amorphous Ga2O3 containing an Cl_i defect, charge -1, as a chloride ion, with Cl bonded to Ga at 2.24 Å, Ga at 2.67 Å by DFT-r2SCAN (remark: a learned potential made the glass) => highest local vibrational mode frequency of the defect (harmonic, frozen host) 306 cm-1, Bader charge of that Cl -0.66 e
Mo monomer on Ir(110) by transition-state theory on RPBE with PBEsol's prefactor (remark: the same calculation in r2SCAN+rVV10 missed its lab check on barriers) => Γ_hop per path in the second easiest direction at 25 °C 9.3e-15 s⁻¹, Γ_hop per path in the second easiest direction at 100 °C 1.8e-09 s⁻¹, Γ_hop per path in the second easiest direction at 250 °C 0.0018 s⁻¹, Γ_hop per path in the second easiest direction at 400 °C 3.9 s⁻¹